Computed values

| Formula | Space group | System | Theory | Remark | Total magnetic moment per atom [μ_B/atom] |
|---|---|---|---|---|---|
| ScMnAsO | P4/nmm | +0.5% biaxial strain in the (001) plane | GGA-PBEsol | - | 0.39 |
| Sr2CrWO6 | I4/m | - | GGA-PBEsol | - | 0.20 |
| LaIrBiO6 | P312 | - | HSE | - | 0.11 |
| BaMn2Bi2 | #139 | - | GGA-PBEsol | - | 0.00 |
| Ti6In2ON | #225 | - | HSEsol | - | 0.57 |
| FePb2 | #136 | - | LAK | not the ground state | 0.88 |
| Sr2MnSnO6 | #87 | -2.4% biaxial strain in the (001) plane | HSE | - | 0.30 |
| VCrPt4 | #47 | +3% uniaxial strain along [010] | GGA-PBEsol | - | 0.12 |
| MnGa12 | #204 | - | HSE | - | 0.27 |
| VPb2I6 | C2/m | - | HSE12s | - | 0.33 |
| SrMnGe | #129 | +1% uniaxial strain along [001] | WC | - | 0.72 |
| Sr2Cr3As2O2 | #119 | - | HSE | - | 0.36 |
| Zr2VIn3 | R-3m | - | AM05 | - | 0.15 |
| elpasolite Cs2KCuF6 | - | -2.4% biaxial strain in the (111) plane, other dimensions held | HSE12 | - | 0.20 |
| CaNi4O8 | #166 | -1% uniaxial strain along [0001] | GGA-PBEsol | - | 0.14 |
| LiBa2TiO6 | #225 | - | SOGGA | doubtful: a missing or small moment may come from starting with too little spin, or none | 0.00 |